Crystal & Space group & Case & Functional & Remark & Result & measured \\
\hline
TiVSe3 & R-3 & - & r2SCAN with spin–orbit coupling & - & magnetocrystalline anisotropy energy per unit volume 0.030 MJ/m³; magnetic anisotropy energy (MAE) 0.019 meV per magnetic atom & - \\
monoclinic TiOS & P2₁/m & - & r2SCAN+rVV10 shifted to the HSE06 gap & - & direct-transition absorption onset at α = 10 × 10⁴ cm⁻¹ 2.75 eV & - \\
Ba2P & P-3m1 & - & r2SCAN+rVV10 & - & DOS(E_F) 0.28 per eV per atom; bare linear specific-heat coefficient γ_b 1.98 mJ/(mol K²) & - \\
tetragonal MnFe₂AuN & P4/mmm & - & r2SCAN & - & electric field gradient V_zz at Au -0.86 ×10²¹ V/m²; (V_xx − V_yy)/V_zz at the Au site 0.00; Au NQCC (absolute value) 11.3 MHz; highest zero-field quadrupole resonance frequency of the Au nuclei 5.66 MHz & - \\
cubic Sr₆Al₇O₁₆ & I4̄3d & calculated at 600 K & r2SCAN & - & phonon frequency below which 50% of the heat is carried for a grain size of 100 nm 50 cm-1; phonon frequency below which 90% of the heat is carried for a grain size of 100 nm 133 cm-1 & - \\
Tl2Cu2SnS4 & Ibam & on the r2SCAN structure & G₀W₀@PBE & - & calculated minimum direct band gap 1.56 eV & - \\
bartelkeite (PbFeGe₃O₇(OH)₂·H₂O) & - & calculated at 300 K & r2SCAN+U & - & frequency at which the normalised accumulated lattice thermal conductivity reaches 90% 233 cm-1 & - \\
zinc-blende GeSi & - & nickel atom occupying a germanium lattice site (Ni_{Ge}) & HSE06 & further charges may be stable & (0/-1) level relative to the valence band maximum 0.47 eV; (0/-1) level's depth below the conduction band minimum 0.63 eV; (-1/-2) level relative to the valence band maximum 0.89 eV; (-1/-2) level's depth below the conduction band minimum 0.21 eV & - \\
orthorhombic TiPd₆Au₂ & Fmmm & - & r2SCAN & - & electric field gradient V_zz at Au -9.27 ×10²¹ V/m²; (V_xx − V_yy)/V_zz at the Au site 0.02 & - \\
Pt5Cu3 & R-3m & - & r2SCAN & - & minimum unscreened ħω_p over polarizations 5.71 eV; energy of the lowest plasmon mode 21.54 eV; width of the hyperbolic frequency range 0.00 eV & - \\
orthorhombic MgRhPt₂ & Cmmm & - & r2SCAN & - & electric field gradient V_zz at Pt 10.4 ×10²¹ V/m²; (V_xx − V_yy)/V_zz at the Pt site 0.54 & - \\
monoclinic Ba₂ZnSbP & P2₁/m & - & r2SCAN with spin–orbit coupling & The undoped crystal's own electrons and holes change the coefficient by 10 μV/K or more up to 10¹⁸ per cm³ at 600 K and up to 10¹⁹ at 900 K, and the second set's often at heavier doping and lower temperature too. Those values hang on the gap, and on giving electrons and holes the same relaxation time. r2SCAN usually makes a gap too narrow. HSE06 gives these bands a gap of 0.92 eV & relaxation-time-normalized conductivity at 300 K (undoped, third-highest principal value) 5.8e-06 ×10¹⁸ per Ω m s & - \\
Ti3FeRu4 & P4/mmm & - & r2SCAN with spin–orbit coupling & - & orbital contribution to the Fe magnetic moment with spins oriented along the c axis 0.058 μ_B; m_orb(Fe) for M ∥ a 0.062 μ_B & - \\
trigonal La₂Au₆Ga & P3̄m1 & - & r2SCAN & - & Au NQCC (absolute value) 120 MHz; highest zero-field quadrupole resonance frequency of the Au nuclei 63.5 MHz & - \\
triclinic Sn(PF₆)F & P1 & oxygen atom occupying a fluorine lattice site (O_{F}), Wyckoff position 1a (0.03, 0.95, 0.43) & r2SCAN+rVV10 with HSE06 band edges & - & (+1/0) level relative to the valence band maximum 1.44 eV & - \\
orthorhombic AgSbS₂ & Pnma & - & r2SCAN+rVV10 & - & phonon entropy at 50 K 30.4 J/(mol K); phonon entropy at 100 K 66.4 J/(mol K); phonon entropy at 200 K 120.0 J/(mol K); phonon entropy at 298 K 156.4 J/(mol K); phonon entropy at 600 K 224.0 J/(mol K); phonon entropy at 1000 K 274.4 J/(mol K) & AgSbS2 (phase not stated): standard entropy 175.1 J/(mol K) (298 K, EMF) \\
Sr4AsSe2 & Cmcm & - & HSE06 & - & calculated E_g 0.6 eV & - \\
SrYAgSe2S & Cmcm & - & r2SCAN & - & polaron-renormalised hole mass 0.93 m_0 & - \\
monoclinic PtAu₂Ga₂Sn₂ & C2/m & - & r2SCAN & - & electric field gradient V_zz at Pt 7.93 ×10²¹ V/m²; (V_xx − V_yy)/V_zz at the Pt site 0.32; electric field gradient V_zz at Au -9.95 ×10²¹ V/m²; (V_xx − V_yy)/V_zz at the Au site 0.68; Au NQCC (absolute value) 132 MHz; highest zero-field quadrupole resonance frequency of the Au nuclei 70.7 MHz & - \\
monoclinic Cs₆AuI₂Br₃ & C2/m & - & r2SCAN+rVV10 & - & electric field gradient V_zz at Au 1.16 ×10²¹ V/m²; (V_xx − V_yy)/V_zz at the Au site 0.98; Au NQCC (absolute value) 15.4 MHz; highest zero-field quadrupole resonance frequency of the Au nuclei 8.84 MHz & - \\
monoclinic BaSr₄Ir & C2/c & Ir-193 Mossbauer data & r2SCAN & - & quadrupole splitting (QS) at the Ir site 0.78 mm/s; electric field gradient V_zz at Ir 4.79 ×10²¹ V/m²; (V_xx − V_yy)/V_zz at the Ir site 0.56 & - \\
trigonal EuMn₂O₈ & P3̄m1 & - & HSE06 & - & calculated E_g 0.2 eV & - \\
orthorhombic FeNi₈Si₂ & Immm & - & r2SCAN with spin–orbit coupling & - & magnetocrystalline anisotropy energy per unit volume 0.020 MJ/m³; magnetic anisotropy energy (MAE) 0.015 meV per magnetic atom & - \\
monoclinic K₄Ru₂H₇P₄O₁₈ & P2₁/c & - & HSE06 & - & calculated minimum direct band gap 1.96 eV & - \\
monoclinic CuNbO₃ & P2₁/c & antisite copper on the niobium sublattice (Cu_{Nb}), under the most favorable growth conditions for the defect & r2SCAN with HSE06 band edges & further charges may be stable & E_f(q = -2, E_F = E_VBM) 2.21 eV; E_f(q = -3, E_F = E_VBM) 3.37 eV; E_f(q = -4, E_F = E_VBM) 4.74 eV & - \\
orthorhombic La₃GaN & Cmcm & - & r2SCAN+rVV10 & - & bulk resistivity times mean free path along the axis where the product is largest 51.5 ×10⁻¹⁶ Ω m² & - \\
Fe2Co3Ni4 & C2/m & - & r2SCAN with spin–orbit coupling & - & m_L(Fe) with the spin axis along [1 0 0.57] 0.052 μ_B; m_orb(Fe) for M ∥ b 0.052 μ_B & - \\
Si₀.₄N₀.₄O₀.₂ glass & - & fluorine atom occupying a nitrogen site (F_{N}), average over sites & HSE06 & this method missed its lab check in oxides; a learned potential made the glass; only 1 of 6 sites gave a value & ε_vert(+2→+1) − E_VBM 3.04 eV; E_C − E_t, vertical transition +2 → +1 1.19 eV & - \\
ZnGeAs2 & P-4m2 & electrons & HSE06 with spin–orbit coupling & - & thermoelectric power at 300 K and a carrier density of 1e+18 cm⁻³ -238 μV/K; thermoelectric power at 300 K and a carrier density of 1e+19 cm⁻³ -135 μV/K; thermoelectric power at 300 K and a carrier density of 1e+20 cm⁻³ -40 μV/K & - \\
rhombohedral Sc₃CrS₆ & R3̄ & - & r2SCAN with spin–orbit coupling & - & magnetocrystalline anisotropy energy per unit volume 0.013 MJ/m³; magnetic anisotropy energy (MAE) 0.016 meV per magnetic atom & - \\
Zr₀.₃₃₃₃O₀.₆₆₆₇ glass & - & cobalt atom occupying a zirconium site (Co_{Zr}), site-mean value, E_F = 0 eV relative to the VBM, reservoirs fcc Co and hexagonal ω-Zr & r2SCAN & the same calculation in HSE06 failed its lab check; a learned potential made the glass & ΔH_f of the defect, charge state -1 9.77 eV; ΔH_f of the defect, charge state -2 11.66 eV; ΔH_f of the defect, charge state -3 15.49 eV & - \\
rhombohedral CdAlSbSe & R3m & - & r2SCAN+rVV10 & - & root mean square atomic displacement (Cd, ∥ c, 298 K) 0.128 Å; Cd RMS displacement ⊥ c at 298 K 0.143 Å; root mean square atomic displacement (Al, ∥ c, 298 K) 0.118 Å; Al RMS displacement ⊥ c at 298 K 0.113 Å; root mean square atomic displacement (Sb, ∥ c, 298 K) 0.115 Å; Sb RMS displacement ⊥ c at 298 K 0.109 Å & - \\